Compound & Space group & Theory & Average interband ε₂ between 800 and 2500 nm \\
\hline
Pd$_{2}$PtGe & P4/mmm & DFT (r2SCAN) & 29 \\
Y3AlGe3 & Cmcm & DFT (r2SCAN) & 20 \\
La$_{2}$Ni$_{4}$GeAs$_{3}$ & P$\bar{4}$m2 & DFT (r2SCAN) & 25 \\
Y$_{6}$GeAs$_{2}$Te$_{3}$ & C2/m & r2SCAN+rVV10 & 1.9 \\
NiRhCu$_{4}$ & P4/mmm & DFT (r2SCAN) & 42 \\
Pd$_{2}$Ag$_{4}$Au$_{5}$ & C2/m & DFT (r2SCAN) & 26 \\
BaAgIn$_{2}$Sn & Imm2 & DFT (r2SCAN) & 25 \\
Ta$_{2}$RhPt & Cmmm & DFT (r2SCAN) & 21 \\
RbCuScSe$_{3}$ & Cmcm & r2SCAN+rVV10 & 5.8 \\
La$_{6}$MgRu$_{2}$ & C2/m & DFT (r2SCAN) & 47 \\
SrPdSn$_{3}$ & I4mm & DFT (r2SCAN) & 30 \\
SrCaIrGa & R3m & r2SCAN+rVV10 & 28 \\
PtCu$_{4}$Au & Pmmm & DFT (r2SCAN) & 39 \\
Y$_{5}$Sb$_{4}$Te & I4/m & r2SCAN+rVV10 & 2.7 \\
Zr$_{3}$Pt$_{12}$Ga & P4/mmm & DFT (r2SCAN) & 23 \\
Ca$_{2}$PdGa$_{10}$ & I4/mmm & DFT (r2SCAN) & 32 \\
Pt$_{4}$Cu$_{3}$ & R3 & DFT (r2SCAN) & 78 \\
Mg3NiGa3Ge2 & P-62m & DFT (r2SCAN) & 27 \\
TaPd2Ag & P4/mmm & DFT (r2SCAN) & 37 \\
La2Pt4Sb3As & P-4m2 & DFT (r2SCAN) & 32 \\
ordered La$_{3}$GeTe$_{1.5}$S$_{0.5}$ & C2/m & r2SCAN+rVV10 & 5.6 \\
La$_{3}$Rh$_{2}$Ag$_{2}$Si$_{4}$ & Immm & DFT (r2SCAN) & 26 \\
ThTc$_{4}$Ge$_{2}$ & Cmmm & DFT (r2SCAN) & 24 \\
ThRu$_{2}$B$_{2}$ & Fddd & DFT (r2SCAN) & 19 \\
SrZn4Ga2 & Cmmm & DFT (r2SCAN) & 30 \\
triiron tetraselenide (Fe$_{3}$Se$_{4}$) & C2/m & DFT (r2SCAN) & 18 \\
Ti$_{2}$CoIr$_{2}$AuAl$_{2}$ & P$\bar{4}$m2 & DFT (r2SCAN) & 21 \\
Sc$_{3}$Ni$_{8}$Cu & R3m & DFT (r2SCAN) & 54 \\
Tm$_{3}$InN & Pm$\bar{3}$m & DFT (r2SCAN) & 2.8 \\
CaLaPdSi$_{3}$ & Fmmm & DFT (r2SCAN) & 21 \\
Sc$_{2}$GeAs & R$\bar{3}$m & DFT (r2SCAN) & 20 \\
Y$_{2}$Pt$_{2}$Si & C2/c & DFT (r2SCAN) & 39 \\